DFT results

| Crystal | Case | Theory | Remark | Result |
|---|---|---|---|---|
| amorphous SiO₂ surface bearing 4.1 OH groups per nm² | reaction O-H* + MoCl5 → O-MoCl4* + HCl at a full inhibitor layer of butanoic acid (bound by nPrCOOH + OH* → C4H7O2* + H2O; 3.4 per nm²), less one molecule per cell,, cell footprint 1.45 nm², gas pressure set to 10 Pa | transition-state theory on r2SCAN+rVV10 | not checked against measurements; an unconfirmed saddle; one patch of a glass that a learned potential made; the separated products may be too high; the slab has a lower form; with estimated vibrations | log10(net TOF / s⁻¹) at 250 °C, without competing reactions 1.3; log10(net TOF / s⁻¹) at 400 °C, without competing reactions 0.8; log10(net TOF / s⁻¹) at 550 °C, without competing reactions 0.6 |
| bare W(110) surface | reaction MoCl5 → MoCl4* + Cl* at a full inhibitor layer of acetic acid (bound by AcOH → C2H3O2* + ½ H2; 7.4 per nm²), cell footprint 1.48 nm², gas pressure set to 10 Pa | transition-state theory on rev-vdW-DF2//r2SCAN+rVV10 | not checked against measurements; each molecule is taken to wait as the bound ion; from a constrained structure, not a true saddle; the adsorbed precursor is ionized, so this holds only at about one per cell; the final products' energy is unknown; the inhibitors move aside, over an unknown barrier; with estimated vibrations | log10(net TOF / s⁻¹) at 250 °C, without competing reactions -29.7; log10(net TOF / s⁻¹) at 400 °C, without competing reactions -23.3; log10(net TOF / s⁻¹) at 550 °C, without competing reactions -19.3 |
| bare Ru(0001) | reaction Hf(NEtMe)4 → C12H31HfN4* + H* (by C-H scission; Hf(NEtMe)4 = tetrakis(ethylmethylamido)hafnium) at a full inhibitor layer of butanethiol (bound by BuSH → C4H9S* + ½ H2; 5.7 per nm²), 1.57 nm² cell, gas at 10 Pa | transition-state theory on r2SCAN+rVV10 | not checked against measurements; from a constrained structure, not a true saddle; the final products' energy is unknown; with estimated vibrations | log10(net TOF / s⁻¹) at 150 °C, without competing reactions -66.8; log10(net TOF / s⁻¹) at 250 °C, without competing reactions -55.3; log10(net TOF / s⁻¹) at 350 °C, without competing reactions -47.5 |
| amorphous Si3N4 with 4.3 NH2 and 4.3 NH per nm² | reaction Mo(C6H6)2 → Mo(C6H6)* + C6H6, 1.16 nm² cell, gas at 10 Pa | transition-state theory on r2SCAN+rVV10 | this method missed its lab check on sticking probabilities; a lower path may exist; a structure isn't fully relaxed; its edge-sharing tetrahedra may be unusually reactive; one patch of a glass that a learned potential made; the saddle may be that of another motion; the slab has a lower form | log10(net TOF / s⁻¹) at 150 °C, without competing reactions -16.2; log10(net TOF / s⁻¹) at 250 °C, without competing reactions -13.2; log10(net TOF / s⁻¹) at 350 °C, without competing reactions -11.1; log10(net TOF / s⁻¹) at 450 °C, without competing reactions -9.6 |